According to transition-state theory with Eckart tunneling on r2SCAN-D4//ωB97X-D3(BJ), the gas-phase reaction Ru(C2H5)Cp(CO)2 + SiH(NH2)3 → RuH(C2H5)(CO)2 + Si(NH2)3(cyclo[CHCHCHCHCH]) (second reactant: a molecular model of a hydride on nitride; surface modeled: silicon nitride) (remark: not checked against measurements; another of the model's groups binds in the highest saddle, which may lie too low) has a log10 k$_{HPL}$ at 100 °C (k in cm³/molecule/s) of -36.7, a log10 k$_{HPL}$ at 200 °C (k in cm³/molecule/s) of -32.5, a log10 k$_{HPL}$ at 300 °C (k in cm³/molecule/s) of -29.8 and a log10 k$_{HPL}$ at 400 °C (k in cm³/molecule/s) of -27.8.